PW91 predicts that CuLi₂I₃ (space group P3̄m1) has an electron effective mass of 0.48 m_0.

GGA-PBE predicts that Sn₃KP₃ (space group Pnma) (uniaxial strain ∥ [010]: -3.6%) (remark: doubtful) has an electron effective mass of 0.35 m_0.